r2SCAN+rVV10 with HSE06 band edges gives the In(110) [I4/mmm]/MgO(100) [Fm-3m] contact, lattice match 2 (remark: this method failed a lab check: a barrier's change between two metals on one substrate) an n-type Schottky barrier height of 3.74 eV and a p-type Schottky barrier height of 2.95 eV.
r2SCAN+rVV10 gives MgI2(01-11) [P-3m1]/RbSmSe2(10-14) [R-3m], lattice match 4 a separation work of 0.349 J m-2, a shortest distance across the interface of 2.65 Å and an interface dipole potential step ΔV of 0.888 eV.
r2SCAN with hybrid band edges predicts that the interface between a-Lu0.7Al0.3O0.91N0.39 and 4H-SiC (remark: a learned potential made the glass) has a VBM of the semiconductor relative to the insulator of 1.07 eV.
r²SCAN gives the (101) surface of Hf2Ta4N3 [P42/mnm] a surface energy γ of 2.43 J m-2.
HSE06 + spin-orbit coupling gives the SiGe (71.875% Ge)–Si heterointerface (substrate: Si0.5Ge0.5(001)) a CBM of the second layer relative to the first layer of -0.572 eV, a VBM of the first layer relative to the second layer of 0.495 eV, a calculated bandgap of the first layer of 0.870 eV and a calculated bandgap of the second layer of 0.793 eV.
r²SCAN gives the Ni2Ge–In2AsP(110) interface an interfacial energy of 0.887 J m-2.
r2SCAN+rVV10 predicts that CdBr2(0001) [P63mc] [4H polytype]/RbBr(100) [Fm-3m] has a separation work of 0.178 J m-2, a shortest distance across the interface of 3.72 Å and an interface dipole potential step ΔV of 0.0502 eV.
HSE06 + spin-orbit coupling predicts that the InGaAs (56.25% In)–Al0.5625Ga0.4375As0.625Sb0.375 heterointerface (substrate: In0.375Al0.625As(001)) has a CBM of the second layer relative to the first layer of 0.955 eV, a VBM of the first layer relative to the second layer of -0.0586 eV, a calculated bandgap of the first layer of 0.625 eV and a calculated bandgap of the second layer of 1.52 eV.
r2SCAN+rVV10 gives K2Se(111) [Fm-3m]/Ba3P2O8(0001) [R-3m] a separation work of 0.797 J m-2, a shortest distance across the interface of 2.82 Å and an interface dipole potential step ΔV of 0.885 eV.
HSE06 + spin-orbit coupling predicts that the InGaAs (87.5% In)–AlGaSb (6.25% Al) heterointerface (substrate: GaSb(001)) has a CBM of the second layer relative to the first layer of 0.911 eV, a VBM of the first layer relative to the second layer of -0.489 eV, a calculated bandgap of the first layer of 0.218 eV and a calculated bandgap of the second layer of 0.640 eV.
r2SCAN+rVV10 gives Zr2Si(101) [I4/mcm]/AlN(10-10) [P63mc] a shortest distance across the interface of 2.12 Å and an interface dipole potential step ΔV of -0.380 eV.
r2SCAN+rVV10 with HSE06 band edges predicts that the CuCl(100) [F-43m]/Y3TaO7(010) [C2221] interface has a VBM of the film relative to the substrate of 1.58 eV and a CBM of the film relative to the substrate of -1.12 eV.
r2SCAN with HSE06 band edges gives the Y5Si3–Si(001) interface an n-type Schottky barrier height of 0.168 eV and a p-type Schottky barrier height of 0.951 eV.
r2SCAN+rVV10 with HSE06 band edges predicts that the Ca(111) [Fm-3m]/CaO(100) [Fm-3m] contact (remark: this method failed a lab check: a barrier's change between two metals on one substrate) has an n-type Schottky barrier height of 0.975 eV and a p-type Schottky barrier height of 4.34 eV.
a dielectric-dependent hybrid + spin-orbit coupling predicts that the BaHf0.25Ti0.75O3–PbSnO3 heterointerface (substrate: SrHfO3(001)) (remark: this method failed a lab check: barrier for electrons) has a CBM of the second layer relative to the first layer of 0.0471 eV.
r²SCAN gives Bi2Ca4O9 [R32] a calculated minimum direct energy gap of 2.26 eV.
r2SCAN+rVV10 with HSE06 band edges gives P4/nmm LaOCl(001) on I4/mmm Dy2O2Te(103) (remark: 4f levels left out) a VBM of the film relative to the substrate of -3.03 eV and a CBM of the film relative to the substrate of 0.905 eV.
r²SCAN gives the Pd–InAs(001) interface an interfacial energy of -0.754 J m-2.
r2SCAN+rVV10 predicts that SnO2(100) [P42/mnm]/SiO2(001) [P41212] has a shortest distance across the interface of 1.67 Å and an interface dipole potential step ΔV of -3.63 eV.
r2SCAN+rVV10 with HSE06 band edges gives the Cu2O(111) [Pn-3m]/AlGaN2(110) [Pmc21] [wurtzite (10-10)] interface, lattice match 2 a VBM of the film relative to the substrate of 1.26 eV and a CBM of the film relative to the substrate of -1.18 eV.
r²SCAN predicts that Ba2Mn3Sb2O2 [I4/mmm] has a density of 6.00 g cm⁻³, a formation energy with respect to competing phases of 8 meV/atom, an atomisation energy per atom of 4.21 eV per atom and a D(EF) of 0.16 per eV per atom.
r2SCAN with HSE06 band edges gives Mg3Al deposited on a-HfSiO4 (remark: a learned potential made the glass; doubtful) a p-type Schottky barrier height of 5.14 eV.
r2SCAN+rVV10 with HSE06 band edges predicts that the ZrSiS/monolayer MoS2 contact (remark: this method failed a lab check: a barrier's change between two contacts, against spectra) has an n-type Schottky barrier height of 0.725 eV and a p-type Schottky barrier height of 1.35 eV.
r2SCAN+rVV10 with HSE06 band edges gives the RbF(100) [Fm-3m]/Ca3WO6(10-1) [P21/c] interface, lattice match 2 a VBM of the film relative to the substrate of -2.50 eV and a CBM of the film relative to the substrate of 0.626 eV.